Computed values

GGA-PBE run on rhodium platinum oxide (RhPtO₄) (Cmmm), (010) surface, film 12.9 angstroms in thickness finished: surface energy = 0.9 J/m2
GGA-PBE run on SnSe2, sheet finished: computed band gap = 0.8 eV
SevenNet-l3i5 (machine-learned potential) run on RhPt intermetallic (R3̄m), (101̄0) surface, film 5.5 angstroms in thickness finished: surface energy = 1.4 J/m2
DFT-LDA run on lanthanum scandium niobium oxide (LaScNb₂O₈) (C2) finished: energy of formation = -3.4 eV/atom
HSE06@PBE run on ordered Hf₀.₅Zr₀.₅S₂ (010) surface (P2₁/c), film 12.5 angstroms in thickness finished: ionization energy = 7.0 eV
GGA-PBE run on ordered Mg₀.₅Zn₀.₅O (P3m1), manganese substitutional on zinc (Mn_{Zn}), 1/9 substitution finished: lattice constant a = 3.304 Å, lattice constant c = 5.220 Å, mean distance from the doped site to its 4 nearest neighbours = 2.052 Å, change in volume per atom = 0.493 %
GGA-PBE run on FeB (Pnma), (001) surface, 4.0 Å film (remark: doubtful: it includes the strain energy of another functional's geometry) finished: surface energy = 2.7 J/m2
RPBE run on magnesium cadmium zinc sulfide (Mg₂CdZnS₄) (P3m1), (112̄0) surface, film 8.1 angstroms in thickness finished: electron affinity = 3.2 eV
GGA-PBE run on Zn2SSe (P3m1) finished: volume = 22 Å³/atom
vdW-DF-cx run on SSe₅Sn₃ (P3m1), neutral missing selenium atom (V_{Se}) (site 1 of 5), relative to the pure elements, supercell of 36 atoms (remark: doubtful: it includes the strain energy of another functional's geometry) finished: defect formation energy = 1.3 eV
HSE06@PBE run on SnGeO4 (Pmn21), (100) surface, 7.7 Å film finished: computed smallest direct gap = 1.921 eV
HSE06@PBE run on tetradymite-type Bi₂Se₂Te, atomically thin sheet, 1-layer slab finished: electron affinity = 4.5 eV
GGA-PBE run on GeS₃Sn₄Te₂ (010) surface (R3m), film 8.3 angstroms in thickness finished: computed band gap = 0.8 eV
MACE-MPA-0 (machine-learned potential) run on hafnium titanium tungsten oxide (HfTiW₂O₈) (P1) finished: transverse speed of sound in a polycrystal = 2.609 km/s, elastic Debye temperature = 388.9 K
GGA-PBEsol run on CoGe₂NiPd₂Si₂ (Pm) finished: volume = 14 Å³/atom
PET-MAD-S 1.6+D3(BJ) (machine-learned potential) run on MoS₄Se₂W₂, atomically thin sheet finished: energy of formation = -0.8 eV/atom
PBE+rVV10L run on manganese aluminum lead germanide (Mn₂Al₂PbGe) (P4mm) (remark: doubtful: it includes the strain energy of another functional's geometry) finished: energy of formation = 0.1 eV/atom
r2SCAN+rVV10 run on nickel iron antimonide (NiFeSb) (R3m), gold substitutional on nickel (Au_{Ni}), 1/8 substitution (remark: doubtful) finished: net spin moment of the cell = 0.082 μB, largest spin moment on one atom = 3.311 μB
rev-vdW-DF2 run on As4SeS (P3m1) finished: density of states within about 0.4 eV of the Fermi level = 0.379 states/eV per atom
r²SCAN run on Cu₂Al₃ intermetallic (P3̄m1), +1.6% biaxial strain in the (0001) plane finished: density of states within about 0.4 eV of the Fermi level = 0.256 states/eV per atom
GGA-PBE run on ordered In₀.₄Ga₀.₆As (Imm2) finished: lattice constant a = 4.189 Å, lattice constant b = 20.94 Å, lattice constant c = 5.940 Å, density = 5.184 g/cm³, mean distance to the nearest neighbour = 2.533 Å, shortest distance between two atoms = 2.503 Å
PET-OMat-S+D3(BJ) (machine-learned potential) run on Li3Al2GaO6 (C2/m) finished: volume = 8 Å³/atom
DFT-LDA run on gallium indium oxide (GaInO₃) (R3̄), (0001) surface, film 18.8 angstroms in thickness (remark: doubtful: it includes the strain energy of another functional's geometry) finished: surface energy = 1.4 J/m2
revPBE run on strontium niobium titanium oxide (Sr₂NbTiO₆) (P4/mmm) finished: density of states within about 0.4 eV of the Fermi level = 0.198 states/eV per atom